When a surface Zn atom (bonded to 4 O; 2.6 Å below the adsorbate-free surface's top heavy atom) beside intact adsorbed HfCl4 on amorphous InGaZnO₄ with 6.9 OH groups/nm² (θ = 0.86 nm⁻²) is calculated with r²SCAN ΔSCF on r²SCAN+rVV10 geometries (remark: its lab check passed, but had no case like this; one small patch, and a learned potential made the glass; the surface is metastable, as it has a lower form; its calibration, in a metal, may not carry over; a bond of the surface opens), the core-level Zn 2p3/2 binding energy (from the vacuum level of the adsorbate-free surface, calibrated to one measured line) is 1025.71 eV.

When a surface Zn atom (bonded to 4 O; 1.3 Å below the adsorbate-free surface's top heavy atom; one of 2 alike) beside reacted HBr (split into Br (on Zn) and H (on O)) on hydroxylated (0001) surface of wurtzite ZnO with 5.6 bridging OH groups per nm² (θ = 0.92 nm⁻²) is calculated with PBEsol ΔSCF on r²SCAN+rVV10 geometries (remark: its lab check passed, but had no case like this; the slab has an unscreened polarization field; the slab's own field lowers the top's lines by roughly 0.2 eV against the substrate's; its calibration, in a metal, may not carry over; other products may be lower), the core-level Zn 2p3/2 binding energy (from the vacuum level of the adsorbate-free surface, calibrated to one measured line) is 1024.51 eV.